Computed values

| Formula | Symmetry | Case | Method | Formation energy [eV] |
|---|---|---|---|---|
| GaB4P5 | R3m | neutral Li interstitial, 30-atom cell, from the pure elements | PET-OMAD-S (machine-learned potential) | 0.5 |